| Compound | Symmetry | Theory | Net moment [μB/atom] |
|---|---|---|---|
| LuZnPO | R-3m | DFT (r2SCAN) | 0.00 |
| chalcopyrite silver gallium diselenide | - | DFT (r2SCAN) | 0.00 |
| Ta2NbTe6 | C2/m | r²SCAN+rVV10 | 0.00 |
| monoclinic VSbO5 | Cc | DFT (r2SCAN) | 0.00 |
| high quartz (silicon dioxide) | - | DFT (r2SCAN) | 0.00 |
| MgPd6Cu2 | P42/mnm | DFT (r2SCAN) | 0.00 |
| orthorhombic Ba4CaCu2O6(CO3) | Amm2 | r²SCAN+U+rVV10 | 0.00 |
| chalcopyrite zinc germanium diarsenide | - | hybrid DFT (HSE06) | 0.00 |